Calculated properties

the scheelite-type INaO$_4$ (0 0 1) surface (14.7 Å thick layer) was studied in PBE, where its valence band maximum below the vacuum level equals 8.20 eV.

A sheet of W2S3Se (space group Pm) (1 layer) was studied in vdW-DF-C09 (remark: doubtful), where its valence band maximum below the vacuum level equals 5.63 eV.

the rhombohedral ordered CuIn$_{0.5}$Al$_{0.5}$O$_2$ (11$\bar{2}$0) surface (space group R$\bar{3}$m, no. 166) (6.1 Å thick layer) was studied in RPBE+D3, where its valence band maximum below the vacuum level equals 4.39 eV.

The (10-10) surface of wurtzite ZnSe (space group P63mc) (10.5 Å film) was studied in PBEsol+D3(BJ), where its valence band maximum below the vacuum level equals 5.72 eV. Experiment gives ZnSe (F-43m) an ionisation energy of 6.76 eV.

Within PBEsol, the orthorhombic ordered Ge$_{0.125}$Si$_{0.875}$ (0 1 0) surface (space group Cmm2, no. 35) (H-capped slab of thickness 14.2 Å) is found to have a valence band maximum below the vacuum level of 4.43 eV.

the monoclinic ordered Sc$_{0.6}$Al$_{0.4}$N (1 0 0) surface (space group C2/m, no. 12) (8.8 Å thick layer) was studied in r2SCAN, where its valence band maximum below the vacuum level equals 4.06 eV.

The (001) surface of Si (space group C2/m) (4.7 Å film, hydrogen-capped) was studied in LDA, where its valence band maximum below the vacuum level equals 5.36 eV.

A sheet of WMoTe4 (space group C2/m) (1 layer) was studied in PBEsol, where its valence band maximum below the vacuum level equals 4.75 eV.

Within r2SCAN+D3(BJ), the rock-salt FNa (0 0 1) surface (space group Fm$\bar{3}$m, no. 225) (4.5 Å thick layer) is found to have a valence band maximum below the vacuum level of 7.19 eV.

the rhombohedral ordered Ga$_{0.5}$Al$_{0.5}$Sb (11$\bar{2}$0) surface (space group R3m, no. 160) (8.8 Å thick layer) was studied in PBE0@PBE, where its valence band maximum below the vacuum level equals 5.32 eV.

A two-dimensional structure of monoclinic ordered MoS$_{1.5}$Te$_{0.5}$ (space group Cm, no. 8) (number of layers: 1) was studied in HSE06@PBE, where its valence band maximum below the vacuum level equals 5.57 eV.

the tetragonal O$_4$SnW (1 1 0) surface (space group I4$_1$md, no. 109) (4.8 Å thick layer) was studied in r2SCAN+D3(BJ) (remark: doubtful: the cells may differ in a second way, such as a distortion that only some of them made, so their differences needn't come from the stated change), where its valence band maximum below the vacuum level equals 6.52 eV.

the orthorhombic ordered Ge$_{0.5}$Si$_{0.5}$O$_2$ (1 0 0) surface (space group Pmn2$_1$, no. 31) (5.6 Å thick layer) was studied in PBE+D3(BJ), where its valence band maximum below the vacuum level equals 8.12 eV.

the anatase HfO$_2$ (1 1 0) surface (5.7 Å thick layer) was studied in PBE, where its valence band maximum below the vacuum level equals 6.73 eV.

the monoclinic AlAsGa$_2$P$_2$ (0 1 0) surface (space group Cm, no. 8) (7.8 Å thick layer) was studied in r2SCAN, where its valence band maximum below the vacuum level equals 5.61 eV.

Within PBEsol, the (11-20) surface of GaAlN2 (space group R3m) (9.4 Å film) is found to have a valence band maximum below the vacuum level of 5.74 eV.

A two-dimensional structure of monoclinic ordered MoS$_{1.5}$Se$_{0.5}$ (space group P2$_1$/m, no. 11) (number of layers: 1) was studied in r2SCAN+rVV10 (remark: doubtful), where its valence band maximum below the vacuum level equals 5.79 eV.

The (100) surface of In2GaP3 (space group I-4m2) (8.1 Å film) was studied in PBE+D3(BJ), where its valence band maximum below the vacuum level equals 5.20 eV.

A two-dimensional structure of monoclinic ordered BiBr$_{0.5}$I$_{2.5}$ (space group Cm, no. 8) (N = 2 layers) was studied in r2SCAN+rVV10 (remark: doubtful), where its valence band maximum below the vacuum level equals 6.79 eV.

the rhombohedral ordered Ga$_{0.8}$Al$_{0.2}$Sb (11$\bar{2}$0) surface (space group R3m, no. 160) (8.8 Å thick layer) was studied in PBE, where its valence band maximum below the vacuum level equals 4.59 eV.

Within PBEsol, a (11$\bar{2}$0)-oriented film of InN (ca. 7 Å thick, outermost indium exchanged for aluminum) is found to have a valence band maximum below the vacuum level of 5.53 eV.

Within PBE+D3, the rhombohedral LaNaO$_2$ (11$\bar{2}$0) surface (space group R$\bar{3}$m, no. 166) (7.3 Å thick layer) is found to have a valence band maximum below the vacuum level of 3.44 eV.

the wurtzite InSb (10$\bar{1}$0) surface (12.0 Å thick layer) was studied in PW91, where its valence band maximum below the vacuum level equals 4.42 eV. As measured, InSb (F-43m) has an ionisation energy of 4.77 eV.

Within HSE06@PBE, a two-dimensional structure of triclinic Br$_2$NbSSe (space group P$\bar{1}$, no. 2) (N = 2 layers) is found to have a valence band maximum below the vacuum level of 5.47 eV.